The reaction SiH(NMe2)3 → Si(NMe2)3* + H* (SiH(NMe2)3 = tris(dimethylamino)silane) at a full inhibitor layer of aniline (bound by aniline → C6H6N* + ½ H2; 2.7 per nm²), less one molecule per cell, on bare tungsten(110) (supercell area of 1.48 nm²) was studied in r2SCAN+rVV10, where its Bader partial charge on the reacting W atom in the transition-state structure equals 0.06 e, its Bader partial charge on the reacting Si atom in the transition-state structure equals 2.77 e and its Bader partial charge on the reacting H atom in the transition-state structure equals -0.66 e.